DFT results

DFT (PBE) predicts that a neutral Li<sub>i</sub> center in ordered Sn<sub>0.75</sub>Si<sub>0.25</sub>O<sub>2</sub> in Cmmm (24-atom cell, chemical potentials of the pure elements) (remark: doubtful: it includes the strain energy of another functional's geometry) has a formation enthalpy of -0.50 eV.